DFT results

CdHgTe$_2$ [P3m1], (2+2) SL
functional: PET-OMat-S+D3(BJ) (machine-learned potential)
bulk modulus: 41 GPa

SrInSnH [P3m1]
functional: SevenNet-l3i5 (machine-learned potential)
bulk modulus: 32 GPa

Mg$_2$SiAl$_2$ [P2/m]
functional: PBEsol
bulk modulus: 64 GPa

Ba$_2$AgIrS$_4$ [C2/m], (1+1) SL
functional: PET-MAD-S 1.6 (machine-learned potential)
bulk modulus: 45 GPa

AlB2-type YB2 [P6/mmm]
functional: HSE06
bulk modulus: 172 GPa

RhAl$_2$Cu$_2$ [P4/n], (2+2) SL
functional: MACE-MPA-0 (machine-learned potential)
bulk modulus: 136 GPa

ScNbC$_2$ [P6$_3$/mmc]
functional: PET-OMat-S (machine-learned potential)
bulk modulus: 201 GPa

CsKBa$_2$Sb$_2$ [P$\bar{3}$m1], (1+1) SL
functional: PET-OMAD-S+D3(BJ) (machine-learned potential)
bulk modulus: 27 GPa

Ru$_2$BC [P$\bar{6}$m2], (1+1) SL
functional: MACE-MPA-0 (machine-learned potential)
bulk modulus: 395 GPa

Zr$_2$V$_3$W [R$\bar{3}$m]
functional: PET-OMat-S (machine-learned potential)
bulk modulus: 135 GPa

Mn$_3$Fe$_3$Co$_2$ [P2$_1$/m], (2+2) SL
functional: MEAM (force field)
bulk modulus: 173 GPa

Cr4CoRh [Pmma], 2 + 2 superlattice
functional: PET-OMat-S (machine-learned potential)
bulk modulus: 228 GPa